Simulation summary

Compound, Functional, Partial charge on the product's tungsten atom (Hirshfeld scheme) [e], Partial charge on the product's silicon atom (Hirshfeld scheme) [e]
the gas-phase insertion W(CH3)6 + SiH2 → W(SiH2CH3)(CH3)5, ωB97X-D3(BJ), 0.52, 0.20